{"formula": "ZrSiC2", "sg": "Pmn2_1, No. 31", "case": "in the TiSiC2 lattice", "xc": "PBEsol", "calculated band gap [eV]": 0.37}
{"formula": "SrAg2Al", "sg": "R3m", "xc": "MACE-MPA-0 (machine-learned potential)", "lowest zone-centre optic mode frequency (negative when imaginary) [cm⁻¹]": 64.05}
{"formula": "KAgSnCl6", "sg": "P312, No. 149", "xc": "HSE06", "density ρ [g/cc]": 2.848, "average nearest-neighbor distance [Å]": 2.571, "unit-cell edge length a [Å]": 6.894, "unit cell dimension c [Å]": 6.775, "mean distance between the potassium site and the 6 closest atoms [Å]": 3.211}
{"formula": "Ca2ScO3Cl", "sg": "P4/nmm, No. 129", "xc": "M06", "calculated band gap [eV]": 6.09}
{"formula": "AlS", "sg": "Pnnm, No. 58", "xc": "r2SCAN", "static dielectric constant κ": 8.0}
{"formula": "LiCuInAlTe3S", "sg": "P1, No. 1", "xc": "vdW-DF2", "ΔEf [eV/atom]": -0.68}
{"formula": "MoCo2", "sg": "Cmcm", "case": "at 15 GPa", "xc": "HISS+SOC", "volume per atom [Å3/atom]": 11.2}
{"formula": "MgCd3S3Te", "sg": "Pmn21", "xc": "MACE-MPA-0 (machine-learned potential)", "Hill shear modulus [GPa]": 14.81, "VRH-averaged elastic modulus E [GPa]": 40.02, "Poisson's ratio (Voigt–Reuss–Hill average)": 0.352, "isotropic aggregate VP [km s⁻¹]": 3.851, "transverse acoustic velocity vT in polycrystalline form [km s⁻¹]": 1.842, "Debye temperature from elastic constants [K]": 203.5}
{"formula": "Ga2S2Te", "sg": "Cc", "case": "+3% uniaxial strain along [100]", "xc": "r2SCAN", "calculated band gap [eV]": 2.16}
{"formula": "AlIn2Se2S2", "sg": "C2/m, No. 12", "xc": "PBEsol", "ΔEf [eV/atom]": -0.60}
{"formula": "Cs4CuAu2Ag", "sg": "Pmm2, No. 25", "xc": "PBEsol", "volume per atom [Å3/atom]": 38.6}
{"formula": "TiPdIn", "sg": "Cmcm, No. 63", "case": "in the HfPdIn lattice", "xc": "r2SCAN+D3(BJ)-ATM", "net spin moment [Bohr magnetons per atom]": 0.24}
{"formula": "Ba3Zr2PbO9", "sg": "P-3m1, No. 164", "case": "(0001)-plane biaxial strain: -1.5%", "xc": "r2SCAN", "unit-cell edge length a [Å]": 5.890, "unit cell dimension c [Å]": 7.411, "density ρ [g/cc]": 7.052, "average nearest-neighbor distance [Å]": 2.256, "minimum first-shell distance around O [Å]": 2.075, "distance from oxygen to the furthest atom in its first coordination sphere [Å]": 2.142}
{"formula": "Na3ZnF6", "sg": "C2/m, No. 12", "xc": "vdW-DF-C09", "ΔEf [eV/atom]": -2.53}
{"formula": "MgZn2S2Te", "sg": "Imm2, No. 44", "xc": "PBEsol", "ΔEf [eV/atom]": -0.79}
{"formula": "Hf2ZnGa3", "sg": "R-3m", "xc": "PET-MAD-S 1.6 (machine-learned potential)", "incompressibility [GPa]": 110}